{"compound": "InGaZnO4 with an amorphous structure", "system": "O atom (bonded to 1 Ga and 2 Zn; 2.90 Å from the defect) at an O vacancy holding one H (charge -1; as H on metal; the missing O was bonded to 2 Ga and 1 Zn; nearest metals Zn at 1.6 Å, Ga at 1.8 Å, Ga at 1.9 Å, Zn at 3.2 Å and In at 3.3 Å)", "method": "HSE06 on r2SCAN geometries", "remark": "such values missed their lab check; a learned potential made the glass; it may ionize in a larger cell; metals trap two of the electrons, and in HSE06 such forms are almost never as stable as charge +1", "nuclear quadrupole coupling constant C_Q of ¹⁷O [MHz]": 3.98}
{"compound": "amorphous indium gallium zinc oxide with an atomic ratio of In:Ga:Zn = 1:3:6", "system": "O atom (bonded to 1 Ga and 2 Zn; 3.68 Å from the defect) at interstitial H (charge +1; as a hydroxyl; nearest metals Zn at 2.5 Å, Zn at 2.7 Å, In at 2.7 Å, Zn at 2.7 Å and Ga at 2.8 Å)", "method": "r2SCAN", "remark": "such values missed their lab check; a learned potential made the glass; includes a lasting rearrangement of the glass", "nuclear quadrupole coupling constant C_Q of ¹⁷O [MHz]": 3.45, "EFG asymmetry parameter η": 0.49}
{"compound": "amorphous indium gallium zinc oxide with an atomic ratio of In:Ga:Zn = 2:1:1", "system": "O atom (bonded to 3 In and 1 Ga at 1.91 to 2.36 Å), no defects, quench #3", "method": "r2SCAN with semicore states", "remark": "such values missed their lab check; a learned potential made the glass", "nuclear quadrupole coupling constant C_Q of ¹⁷O [MHz]": 3.20}
{"compound": "amorphous In-Zn oxide (In:Zn = 1:1)", "system": "O atom (bonded to 2 In and 2 Zn; 3.48 Å from the defect) at interstitial H (charge -1; as a hydroxyl; nearest metals In at 2.7 Å, In at 2.7 Å, In at 2.9 Å, In at 3.1 Å and Zn at 3.1 Å)", "method": "LAK on r2SCAN geometries", "remark": "such values missed their lab check; a learned potential made the glass; it may ionize in a larger cell; metals trap two of the electrons, and in HSE06 such forms are almost never as stable as charge +1; includes a lasting rearrangement of the glass", "nuclear quadrupole coupling constant C_Q of ¹⁷O [MHz]": -3.20}
{"compound": "amorphous In-Ga-Zn oxide (In:Ga:Zn = 2:2:1)", "system": "O atom (bonded to 1 In, 2 Ga and 1 Zn; 3.35 Å from the defect) at interstitial H (charge +1; as a hydroxyl; nearest metals In at 2.6 Å, Ga at 2.6 Å, In at 2.7 Å, Ga at 2.7 Å and Ga at 3.0 Å)", "method": "r2SCAN", "remark": "such values missed their lab check; a learned potential made the glass", "nuclear quadrupole coupling constant C_Q of ¹⁷O [MHz]": 3.92, "EFG asymmetry parameter η": 0.83}
{"compound": "amorphous indium gallium zinc oxide with an atomic ratio of In:Ga:Zn = 2:1:2", "system": "O atom (bonded to 3 In; 2.91 Å from the defect) at an O vacancy holding one H (charge -1; as H on metal; the missing O was bonded to 3 In and 1 Ga; nearest metals Ga at 1.6 Å, In at 2.2 Å, In at 2.4 Å, In at 2.5 Å and Ga at 3.4 Å)", "method": "LAK on r2SCAN geometries", "remark": "such values missed their lab check; a learned potential made the glass; the structure isn't a minimum in HSE06; it may ionize in a larger cell; metals trap two of the electrons, and in HSE06 such forms are almost never as stable as charge +1", "nuclear quadrupole coupling constant C_Q of ¹⁷O [MHz]": 5.54}
{"compound": "Ga2O3 with an amorphous structure", "system": "O atom (bonded to 3 Ga; 3.49 Å from the defect) at interstitial H (charge +1; as a hydroxyl; nearest metals Ga at 2.2 Å, Ga at 2.3 Å, Ga at 2.6 Å, Ga at 2.9 Å and Ga at 2.9 Å)", "method": "LAK on r2SCAN geometries", "remark": "such values missed their lab check; a learned potential made the glass; includes a lasting rearrangement of the glass", "nuclear quadrupole coupling constant C_Q of ¹⁷O [MHz]": 4.43}
{"compound": "amorphous indium gallium zinc oxide with an atomic ratio of In:Ga:Zn = 1:1:4", "system": "O atom (bonded to 1 In, 1 Ga and 2 Zn at 1.87 to 2.33 Å), no defects, quench #4", "method": "r2SCAN", "remark": "such values missed their lab check; a learned potential made the glass; the sign means little, as η is near 1", "nuclear quadrupole coupling constant C_Q of ¹⁷O [MHz]": 2.82, "EFG asymmetry parameter η": 0.96}